Computed values

Crystal & System & Functional & Remark & Result \\
\hline
free-standing ($\bar{1}$11) slab of monoclinic (P21/c) HfO$_{2}$ with 5 cation layers & H$_{2}$O uptake: 4 per 44 Å² per face & LDA on r2SCAN+rVV10 geometries & not checked against measurements & E$_{rel}$ w.r.t. monoclinic P21/c bulk and H$_{2}$O(g) at 0 K -229.0 meV per cation \\
underdense amorphous InGaZnO$_{4}$ of density 5.24 g/cm³ & O atom (neighbours Ga at 1.85 Å (which has 3 O), Zn at 2.02 Å (4 O), In at 2.03 Å (4 O); 3.4 Å from the defect) at an O vacancy (charge +1; the missing O was bonded to 2 In, 1 Ga and 1 Zn; nearest metals Ga at 1.8 Å, Zn at 2.3 Å, In at 2.4 Å, In at 3.1 Å and Ga at 3.7 Å) & LAK on r2SCAN geometries & a learned potential made the glass; this form is never the stable one in HSE06 & s-channel spin population in the atom's projector augmented-wave sphere 0.008 electrons; p-electron spin moment of the atom within its PAW sphere 0.045 electrons \\
amorphous SiO2 with 1.4 free OH per nm² & etch step (*O)3Si(OH) + HCl(g) → (*O)3SiCl + H2O(g) (HCl replacing OH), at the Si that starts bonded to O at 1.62, O at 1.64, O at 1.64 and O at 1.66 Å, whose 1.62 Å bond breaks, 1.45 nm² cell & HSE06-D3(BJ)//r2SCAN+rVV10 & not checked against measurements; one patch of a glass that a learned potential made; one site of one small amorphous model; the surface is metastable, as it has a lower form & reactant adsorption energy (negative if bound) -0.39 eV \\
single W adatom on a 1-ML pseudomorphic Re overlayer on Ru(0001) & - & transition-state theory on RPBE with r2SCAN+rVV10's prefactor & not checked against measurements; the added element's arrangement is assumed & site-to-site jump frequency per path along the easiest direction at 25 °C 6900 s⁻¹; site-to-site jump frequency per path along the easiest direction at 100 °C 360000 s⁻¹; site-to-site jump frequency per path along the easiest direction at 250 °C 3.2e+07 s⁻¹; site-to-site jump frequency per path along the easiest direction at 400 °C 3.9e+08 s⁻¹ \\
F⁻ attack on a SiH$_{2}$(OH)-Ge(SiH$_{3}$)$_{3}$ cluster representing SiGe with Si–Ge bond rupture in aqueous medium & 3 extra explicit H2O, [etchant] = 1 M, associative pathway & LC-ωPBE-D3(BJ)/SMD//B3LYP-D4 & this method missed its lab check & reactant-complex free energy at 25 °C, referenced to the free reactants 20.0 kJ mol⁻¹; first transition-state free energy referenced to the reactants at infinite separation (silicon–fluorine bond formation, 25 °C) 45.1 kJ mol⁻¹; ΔG of the first intermediate (adduct) vs. separated reactants at 25 °C 35.3 kJ mol⁻¹; ΔG(isolated reactants → transition state 2) for cleavage of the Si–Ge bond at 25 °C 63.5 kJ mol⁻¹; relative free energy of the bond-cleaved second intermediate bearing a new group on its center (25 °C, sum of isolated reactants set to zero) 21.9 kJ mol⁻¹; Gibbs free energy of TS3 (H transfer) relative to the separated reactants at 25 °C 35.8 kJ mol⁻¹ \\
Si (silicon) & N$_{\mathrm{Si}}$–C$_{\mathrm{Si}}$ center, C3v-symmetric defect, net charge 0 & RPBE at r2SCAN's lattice & - & mean bond length d_N–Si from the defect N to its 3 nearest Si atoms (64-atom host supercell, 1×1×1 k-mesh) 1.853 Å; mean bond length d_C–Si from the defect C to its 3 nearest Si atoms (64-atom host supercell, 1×1×1 k-mesh) 1.900 Å \\
H-H bond scission in adsorbed H$_{2}$ to give 2 H* on Cu(111) & - & RPBE//rev-vdW-DF2 & - & barrier height from the adsorbed reactant to the transition state 0.75 eV; apparent activation barrier, referenced to the gas-phase reactant 0.77 eV \\
amorphous Al2O3 with 7.2 OH per nm² & reaction O-H* + HfCl4 → O-HfCl3* + HCl at a full inhibitor layer of butylphosphonic acid (bound by BuPO3H2 + OH* → PC4H10O3* + H2O; 5.4 per nm²), 1.11 nm² cell & optB88-vdW//r2SCAN+rVV10 & not checked against measurements; from a constrained structure, not a true saddle; one patch of a glass that a learned potential made; the reference layer relaxed to a lower form; the slab has a lower form & transition-state energy relative to the separated reactants 6.37 eV; activation barrier from the adsorbed state 6.92 eV; change in transition-state energy due to the inhibitor (inhibited − uninhibited, most favorable site on each) 7.89 eV \\